Simulation summary

When TiNb₂O₄ (space group P1̄) is calculated with r²SCAN+U, the formation energy is -2.69 eV/atom. We ran r²SCAN+U on anatase TiO₂ (space group I4₁/amd) and found that its calculated band gap is 2.71 eV. Measurements on it find a band gap of 3.2 eV (anatase, bulk).